Calculated properties

At the one-shot HSE06 on r²SCAN+rVV10 orbitals and geometries level, a T-phase (P42/nmc) Hf$_{0.5}$Zr$_{0.5}$O$_2$ (112) film with 8 layers of metal ions and vacuum on both sides (indices based on a 3.6 × 3.6 × 5.2 Å unit cell, layered Hf/Zr ordering, 1 adsorbed HCl per face, 37 Å² surface cell) (remark: this method missed its lab check; it may have no barrier to the lower form; sensitive to the arrangement of H; only metastable; the k-mesh can miss a band edge) shows an IP (bulk VBM, higher-vacuum-level side) of 9.66 eV and an ionisation potential from the bulk valence band maximum at the lower-vacuum-level face of 9.52 eV.